DFT results

Calculations on interstitial O in cubic Y2O3 (space group Ia-3) (charge -1, spin 1/2, about C1 symmetry, nucleus: Y with 7 O at 2.26 to 2.38 Å, 2.26 Å from the atom with the most spin, mean of 2 alike) with DFT-HSE06 (remark: this charge is never the stable one; the isotropic part lacks core polarization) yield an isotropic HFCC of ⁸⁹Y of 7.44 MHz and an anisotropic ⁸⁹Y hyperfine parameter b (A∥ = a + 2b) of -0.62 MHz.